DFT results

Calculations on ZnBeO2 (I-42d) with full matrix elements in PBEsol, on HSE06's bands yield a hole mobility μh (full matrix elements) of 15 cm2/V·s.